First-principles data

r2SCAN+U predicts that FeCrF5 in P-1, triclinic has a CBM effective mass of 1.50 mₑ.
r2SCAN predicts that CaIrZnGe in R3m, rhombohedral has an optical absorption per unit volume of a small spherical particle in water between 400 and 700 nm of 24 μm²/μm³ and an optical absorption per unit volume of a small spherical particle in water between 700 and 1350 nm of 6.0 μm²/μm³.